compound & symmetry & case & method & relative energy vs. the Cm ordering with 58% heteroatomic pairs [meV atom⁻¹] \\
\hline
Mg2Zn2S3Se & P1 & Cm ordering, 50% unlike pairs & r²SCAN & -1.341 \\